When a sheet of FeSe (P4/nmm) (3 layers) is calculated with DFT (LDA) (remark: doubtful), the DOS near EF (about ±0.2 eV) is 0.735 states/eV per atom.

We ran DFT (r2SCAN) on orthorhombic ordered Si0.75Ge0.25 (Fmm2) and found that its average volume per atom is 22 Å³ per atom.

We ran PW91 on monoclinic ordered Cd0.8Zn0.2Se0.8S0.2 (Cm) and found that its formation energy per atom is -0.6 eV atom⁻¹.

When orthorhombic TiNbB2 (Pmn2_1) is calculated with PET-MAD-S 1.6 (machine-learned potential), the average volume per atom is 11 Å³ per atom.